r2SCAN+rVV10 run on BiSbSe3 (#160) finished: formation energy = -0.4 eV/atom
PBE+D3(BJ) run on Mg3SiGe2N6 (#157), ordered P31m structure with 33% unlike-atom pairs (remark: doubtful: it includes the strain energy of another functional's geometry) finished: formation energy = -0.6 eV/atom
revPBE run on HfTi7N8 (P2/m) (remark: doubtful: it includes the strain energy of another functional's geometry) finished: formation energy = -1.6 eV/atom
SevenNet-0 (machine-learned potential) run on platinum disulfide (#205) (remark: doubtful: it includes the strain energy of another functional's geometry) finished: formation energy = -0.2 eV/atom; vs measured: PtS2 (P-3m1): formation enthalpy -108.8 kJ/mol, or -0.3759 eV/atom
MACE-MPA-0 (machine-learned potential) run on NiFe (Fmmm) finished: formation energy = 0.0 eV/atom
LDA run on CdGa4As4S (#160) (remark: doubtful: it includes the strain energy of another functional's geometry) finished: formation energy = -0.4 eV/atom
PBE run on Hf2Si2Ge3C (Fmm2) finished: formation energy = 0.2 eV/atom
LDA run on ordered ZnS0.2Te0.8 (#160) finished: formation energy = -0.3 eV/atom
SevenNet-0 (machine-learned potential) run on PdCl2 (Pnnm) (remark: doubtful: it relaxed to a cell whose proportions differ from the given one's by over 8%) finished: formation energy = -0.5 eV/atom; vs measured: formation enthalpy -189.9 kJ/mol (298 K)
revTPSS run on Cs2CdSe2O6 (#166) finished: formation energy = -1.3 eV/atom
rSCAN run on Pb2TiSnO6 (#123) (remark: doubtful: it includes the strain energy of another functional's geometry) finished: formation energy = -2.1 eV/atom
PBE run on ErMn2C2 (#15) finished: formation energy = -0.1 eV/atom